DFT results

CdAl2GeO6 (R3) was studied in SevenNet-l3i5 (machine-learned potential), where its lowest zone-center optical phonon frequency (negative if imaginary) equals 114.8 cm⁻¹.